When gaseous Ni(OH)(iPr-amd)⁺ (quartet, cation of: (N,N'-diisopropylacetamidinato)(hydroxo)nickel) is calculated with PBE0-D3(BJ)//ωB97X-D3(BJ) (remark: the doublet is spin-contaminated, so the true gap may differ much; a ground state's spin is unsure), the doublet–quartet electronic energy gap (ED − EQ) is 0.09 eV.